Computed values

We ran DFT-r2SCAN on Fe5RhAl6 (Cmmm) and found that its density of states at the Fermi level is 0.28 per eV per atom. When C3H8CaNO7P (P21) is calculated with r²SCAN+rVV10, the bulk modulus is 38 GPa. We ran DFT-r2SCAN on Pt2Cu3 (C2/m) and found that its Pt 5d PDOS at E_F (states/eV/Pt atom) is 0.67 and its Cu 3d PDOS at E_F (states/eV/Cu atom) is 0.18. We ran DFT-r2SCAN on Cu4ScS4 (I-42m) and found that its plasma frequency is 2.24 eV, its v_F,rms is 2.33 ×10⁵ m/s, its ρ·λ is 23.9 ×10⁻¹⁶ Ω m², its minimum plasma frequency is 2.23 eV, its maximum Drude plasma frequency is 2.25 eV and its ρλ along the most favorable axis is 23.4 ×10⁻¹⁶ Ω m².